RPBE//rev-vdW-DF2 run on Cu(P(CH3)3) adsorbed on Al/Cu-terminated η2-CuAl(001) (axes b < c < a) (remark: the same calculation in rev-vdW-DF2 missed its lab check) finished: formation energy w.r.t. Cu(s) + CH4(g) + PH3(g) + H2(g) = 1.14 eV